DFT results

At the PBEsol level, CoAuSn4 [P4/mmm] shows a B0 of 89 GPa. According to SCAN, Be2CdSe3 [Cc] (remark: doubtful: it includes the strain energy of another functional's geometry) has a formation energy from the elements of -0.81 eV/atom. At the HSE06 level, the (111) surface of MgGa3 [Pm-3m] (11.9 Å film) shows a DOS within ~0.2 eV of EF of 0.300 states/eV per atom. According to r2SCAN, I_Pb^{×} in caesium lead iodide (CsPbI3) [Cmcm] (30-atom cell, from the pure elements) (remark: doubtful: the cell, or its vacuum, may be too small for this result) has an E_f of 3.27 eV. At the r2SCAN level, GdAuSn [P6_3mc] shows a magnetic moment per atom of 2.35 μB per atom. According to PBEsol, the Ir2InO6 (11-20) surface [P-31m] (5.1 Å film) has a DOS within ~0.2 eV of EF of 0.681 states/eV per atom, a spin polarisation of the electronic states near the Fermi level of -3.13 % and a maximum site-projected spin moment of 0.209 μB. According to HSE06, the (100) surface of Pt4Ni3Sn [I4/mmm] (9.7 Å film) has a calculated bandgap energy of 0.00 eV. At the PET-OMat-S+D3(BJ) (machine-learned potential) level, ordered HgSe0.25S0.75 [Pm] shows a mean atomic volume of 25.0 Å3/atom. According to PBEsol, Cu5Al [P-62m] has a mean atomic volume of 11.7 Å3/atom. According to CAM-B3LYP, Cu_i^{×} in La3MoO6 [R-3] (40-atom cell) (remark: not the ground state) has a calculated largest eigenvalue gap in the neighborhood of the Fermi level of 4.090 eV, a calculated occupied-unoccupied gap of 4.090 eV, a total spin magnetic moment of the cell of 11 μB and a maximum site-projected spin moment of 2.024 μB. According to PBEsol, Sb substituting for Si in Mn2AlSi [P4/mmm] (1 in 8) has a substitution energy E_sub of 2.50 eV. At the PBEsol+DMFT level, A15 V3Au shows a maximum dynamically screened moment of a d shell in the paramagnetic state of 0.543 μB and a largest instantaneous d-shell magnetic moment of 1.992 μB. According to LDA, the (100) surface of Rh2CoSn [I4/mmm] (4.0 Å film) has a DOS within ~0.2 eV of EF of 1.385 states/eV per atom, a spin polarisation of the electronic states near the Fermi level of -37.12 % and a maximum site-projected spin moment of 1.710 μB. At the PBEsol level, the Sc2InS (11-20) surface [R3m] (7.0 Å film) shows a surface energy σ of 1.20 J/m2. At the PBEsol level, the Ag3Zn2F8 (010) surface [C2/m] (9.6 Å film) shows a surface energy σ of 0.32 J/m2. According to r2SCAN, La2AgCu [P4/mmm] has a calculated bandgap energy of 0.00 eV. At the HSE06 level, the Sr2AsI (11-20) surface [R-3m] (18.2 Å film) shows a surface energy σ of 0.63 J/m2. At the B1WC level, Sb_As^{×} in GaAl3AsSb3 [P3m1] (32-atom cell) shows a calculated largest eigenvalue gap in the neighborhood of the Fermi level of 0.513 eV and a calculated occupied-unoccupied gap of 0.513 eV. According to r2SCAN, V_C^{×} (next to 3 Ti and 3 W) in Ti4WC4N [R-3m] (40-atom cell) has a DOS within ~0.4 eV of EF of 0.294 states/eV per atom. According to PBEsol, Fe4Rh5Zn [P4/mmm] has a B0 of 222 GPa. According to HSE06, Pt_Pd (site 4 of 4) in Sc2Pd9Te [P4/mmm] (11.1% Pt) has a DOS within ~0.4 eV of EF of 0.369 states/eV per atom. At the PBEsol level, the Ti2VCN2 (110) surface [I4/mmm] (8.3 Å film) shows a workfunction of 3.40 eV. At the r2SCAN level, ordered Sc0.5In0.5N [P3m1] shows a cell parameter a of 3.593 Å and a c lattice constant of 15.95 Å. According to PBEsol, Ag3AuSn2S4Te2 [P1] has an average bond length from Au to its 4 closest atoms of 2.695 Å. At the r2SCAN level, Ti2CoGe [Pmc2_1] shows a crystallographic density Dx of 6.402 g/cm^3, a mean NN distance of 2.437 Å, a cell parameter a of 3.750 Å, a lattice parameter b of 5.068 Å, a c lattice constant of 6.204 Å and an average bond length from Ti to its 7 closest atoms of 2.618 Å. According to HSE06, the (11-20) surface of YAlCO [P63mc] (8.6 Å film) has an EA of 1.75 eV. According to PBEsol, Li7Mg5Ni4Ag2 [Cm] has a crystallographic density Dx of 3.865 g/cm^3, a mean NN distance of 2.593 Å, a cell parameter a of 17.69 Å, a lattice parameter b of 4.399 Å, a c lattice constant of 7.454 Å and a conventional unit cell angle β of 113.2 °. According to PET-OMat-S (machine-learned potential), Hf8Co4CuRh3 [I4/mmm] has a mean atomic volume of 16.5 Å3/atom. At the PBEsol level, Cr2Co2NiPt3 [Fmmm] (remark: doubtful) shows a calculated bandgap energy of 0.00 eV. According to WC, Sb_As in H2CuFe2As2O10 [P-1] (1 in 4) (remark: not the ground state; doubtful) has a total spin magnetic moment of the cell of 18 μB and a maximum site-projected spin moment of 4.024 μB. According to WC, the BaLaPd2Sb2 (11-20) surface [P-3m1] (6.8 Å film) has a workfunction of 3.49 eV. At the PBEsol+DMFT level, Mn3Fe4Co2Ni [Pmmm] shows a maximum dynamically screened moment of a d shell in the paramagnetic state of 1.127 μB, a largest instantaneous d-shell magnetic moment of 2.350 μB and a quasiparticle mass enhancement 1/Z of 2.068.